We ran DFT (r2SCAN) on Cu₆Ga (space group R-3) and found that its energy width ΔE of the hyperbolic window is 0.00 eV and its mean interband ε″ (800–2500 nm) is 22.
We ran DFT (r2SCAN) on CaMgInSn (space group Pmmm) and found that its energy width ΔE of the hyperbolic window is 0.00 eV and its mean interband ε″ (800–2500 nm) is 41.
We ran DFT (r2SCAN) on La₃MgIn₂ (space group P-3m1) and found that its energy width ΔE of the hyperbolic window is 0.00 eV and its mean interband ε″ (800–2500 nm) is 34.
We ran DFT (r2SCAN) on Sr₂Ag₄InSn₃ (space group P-4m2) and found that its energy width ΔE of the hyperbolic window is 0.00 eV and its mean interband ε″ (800–2500 nm) is 28.
We ran DFT (r2SCAN) on Y₆Rh₂Al (space group Immm) and found that its energy width ΔE of the hyperbolic window is 0.00 eV and its mean interband ε″ (800–2500 nm) is 37.
We ran r²SCAN+rVV10 on BaTe5 (space group Cmmm) and found that its energy width ΔE of the hyperbolic window is 0.00 eV and its mean interband ε″ (800–2500 nm) is 34.
When Ca₈Ag₂Bi (space group C2/m) is calculated with DFT (r2SCAN), the energy width ΔE of the hyperbolic window is 0.00 eV and the mean interband ε″ (800–2500 nm) is 33.
We ran DFT (r2SCAN) on Ca₂Zn₂Ga (space group Immm) and found that its energy width ΔE of the hyperbolic window is 0.00 eV and its mean interband ε″ (800–2500 nm) is 31.
When CaCu5-type YbNi₅ is calculated with DFT (r2SCAN), the energy width ΔE of the hyperbolic window is 0.00 eV and the mean interband ε″ (800–2500 nm) is 43.
We ran DFT (r2SCAN) on CaLa₂In (space group P4/mmm) and found that its energy width ΔE of the hyperbolic window is 0.00 eV and its mean interband ε″ (800–2500 nm) is 36.
When Ca2Pd3ZnSi4 (space group P-4m2) is calculated with DFT (r2SCAN), the energy width ΔE of the hyperbolic window is 0.00 eV and the mean interband ε″ (800–2500 nm) is 32.
When V₄MoAl (space group P4/mmm) is calculated with DFT (r2SCAN), the energy width ΔE of the hyperbolic window is 0.00 eV and the mean interband ε″ (800–2500 nm) is 48.